{"compound": "MgZn2Te2S", "space_group": "Imm2", "method": "r2SCAN+rVV10", "mean atomic volume [Å³/atom]": 26}
{"compound": "Sr3CuGe2(102)", "space_group": "Pnma", "method": "r2SCAN+rVV10", "vacuum work function [eV]": 2.8}
{"compound": "Ca4MgN", "space_group": "Cmcm", "system": "neutral V_N center, μ_N at the N-rich limit", "method": "r2SCAN+rVV10", "E_f [eV]": 2.6}
{"compound": "Ba4TiAs4", "space_group": "P-43n", "method": "r2SCAN+rVV10", "formation energy from the elements [eV per atom]": -1.4}
{"compound": "Ca2Ga2GeO7", "space_group": "P2_1", "method": "r2SCAN+rVV10", "formation energy from the elements [eV per atom]": -2.5}
{"compound": "MgGa5O8", "space_group": "F-43m", "system": "(111) surface", "method": "RPBE", "DFT-RPBE OH adsorption energy [eV]": 0.28}
{"compound": "shandite-type Ni3In2Se2", "method": "DFT (r2SCAN)", "total magnetic moment per atom [μB/atom]": 0.0}
{"compound": "MgZrO3", "space_group": "R3c", "method": "r2SCAN+rVV10", "bulk elastic modulus [GPa]": 163}